Simulation summary

tetragonal Pt₂CeB₂C [I4/mmm, #139] | r²SCAN+rVV10 | formation energy -0.71 eV per atom
hexagonal Sc₄TlN₃ [P6₃/mmc, #194] | DFT-HSE06 | calculated band gap 0.00 eV
orthorhombic Fe₁₄MnGe [Cmmm, #65] | DFT-r2SCAN | volume 11.9 Å³ per atom
ScTe5 [Cmcm] | DFT-HSE06 | net magnetic moment 0.00 μB per atom
CdGa4Sb4Se [R3m] | HSE06+D3 | formation energy -0.28 eV per atom
cubic Mo₇Nb [Fm3̄m, #225] | DFT-r2SCAN | spin polarisation of the current, negative for the minority spin 0.00 % | lowest plasma frequency of any direction 6.87 eV | highest plasma frequency of any direction 6.87 eV | resistivity times mean free path 5.6 10⁻¹⁶ Ω m² | resistivity times mean free path, along the best axis 5.6 10⁻¹⁶ Ω m² | resistivity times mean free path, along the worst axis 5.6 10⁻¹⁶ Ω m²
triclinic V₂NiO₆, (100) surface | r²SCAN+U+rVV10 | surface energy 0.96 J/m²
triclinic PbK₂O₂ [P1̄, #2] | HSE06 with spin-orbit coupling | density-of-states mass of the n side's electrons 0.93 mₑ | calculated excess of its least direct gap over that gap 0.00 eV
tetragonal MgAg₂SiTe₄ [I4̄, #82], temperature: 300 | r²SCAN+rVV10 | lattice thermal conductivity along c at 300 K by the Boltzmann equation in r2SCAN 0.76 W/(m K)
orthorhombic Ga₆AgCu₆ [Immm, #71] | DFT-r2SCAN | volume 14.0 Å³ per atom
trigonal GaInAu₂O₄ [P3̄m1, #164], (101̄0) surface | DFT-r2SCAN | ionization potential 5.17 eV
cubic AuSc [Pm3̄m, #221] | DFT-r2SCAN | net magnetic moment 0.00 μB per atom